First-principles data

[PBEsol] rhombohedral Ag2ZnIn (R3m, No. 160): mean density of states in a window of roughly ±0.2 eV centred on E_F = 0.325 states/eV per atom, Fermi-surface average of v_F = 11.00 10⁵ m/s, G_Hill = 13.40 GPa, isotropic Young's modulus in the Voigt–Reuss–Hill (VRH) scheme = 37.84 GPa, stiffness matrix element C11 = 119.6 GPa, stiffness matrix element C12 = 75.96 GPa
[r2SCAN+SOC] ScPd2Cu (I4/mmm): mean density of states in a window of roughly ±0.2 eV centred on E_F = 0.302 states/eV per atom, Fermi-surface average of v_F = 6.765 10⁵ m/s
[N12] cubic MgRh2In (Fm-3m, No. 225): mean density of states in a window of roughly ±0.2 eV centred on E_F = 0.344 states/eV per atom, Fermi-surface average of v_F = 6.681 10⁵ m/s
[LDA] tetragonal Cu2PS4 (I-42m, No. 121), biaxially strained by +2.4% in the (001) plane, cell otherwise fixed: mean density of states in a window of roughly ±0.2 eV centred on E_F = 0.920 states/eV per atom
[vdW-DF2] L12 Pd3Cu: mean density of states in a window of roughly ±0.2 eV centred on E_F = 1.158 states/eV per atom, G_Hill = 31.31 GPa, isotropic Young's modulus in the Voigt–Reuss–Hill (VRH) scheme = 86.26 GPa, stiffness matrix element C11 = 140.9 GPa, stiffness matrix element C12 = 105.7 GPa, stiffness matrix element C44 = 46.04 GPa
[OFR2] Ti2NbAl3 (Cmmm): mean density of states in a window of roughly ±0.2 eV centred on E_F = 0.650 states/eV per atom
[LDA] cubic Co5Al3 (Im-3m, No. 229): mean density of states in a window of roughly ±0.2 eV centred on E_F = 1.222 states/eV per atom, electron spin polarization in an energy window around E_F = -55.37 %, maximum local spin moment = 1.057 Bohr magnetons
[BEEF-vdW] trigonal Zr2N (P-3m1, No. 164): mean density of states in a window of roughly ±0.2 eV centred on E_F = 1.015 states/eV per atom, Fermi-surface average of v_F = 2.492 10⁵ m/s, isotropically averaged Drude plasma energy = 3.880 eV, ω_p (basal plane) = 3.755 eV, bare c-axis plasma frequency ω_p,c = 4.120 eV, ρ × λ (directional average) = 9.997 10⁻¹⁶ Ω m²
[OFR2] tetragonal Hf4Cr (I4/m, No. 87): mean density of states in a window of roughly ±0.2 eV centred on E_F = 1.239 states/eV per atom
[WC] 211 MAX phase Ta2AlC: mean density of states in a window of roughly ±0.2 eV centred on E_F = 0.340 states/eV per atom
[HSE06] cubic Y2CuAl (Fm-3m, No. 225): mean density of states in a window of roughly ±0.2 eV centred on E_F = 0.517 states/eV per atom, Fermi-surface average of v_F = 3.927 10⁵ m/s
[PBEsol] hexagonal Ca3Mg3Ga2 (P-62m, No. 189): mean density of states in a window of roughly ±0.2 eV centred on E_F = 0.545 states/eV per atom, G_Hill = 15.34 GPa, isotropic Young's modulus in the Voigt–Reuss–Hill (VRH) scheme = 40.15 GPa, stiffness matrix element C11 = 54.93 GPa, stiffness matrix element C12 = 24.90 GPa, stiffness matrix element C13 = 29.34 GPa
[optB88-vdW] hexagonal W2AlC (P63/mmc, No. 194), -2.25% (10-10) biaxial strain: mean density of states in a window of roughly ±0.2 eV centred on E_F = 0.599 states/eV per atom, strain energy = 15.89 meV per atom, mean in-plane stress (negative in compression) = -8.958 GPa
[mBEEF] trigonal W2MoGeC4 (P3m1, No. 156), +1% (11-20) biaxial strain: mean density of states in a window of roughly ±0.2 eV centred on E_F = 0.483 states/eV per atom
[rSCAN] rhombohedral YPdSi2 (R-3m, No. 166), constrained to the YPdGe2 lattice: mean density of states in a window of roughly ±0.2 eV centred on E_F = 0.350 states/eV per atom, Fermi-surface average of v_F = 6.392 10⁵ m/s
[vdW-DF] tetragonal HfNbMn2 (P4/mmm, No. 123): mean density of states in a window of roughly ±0.2 eV centred on E_F = 0.768 states/eV per atom, Fermi-surface average of v_F = 3.707 10⁵ m/s, electron spin polarization in an energy window around E_F = -32.02 %, maximum local spin moment = 0.367 Bohr magnetons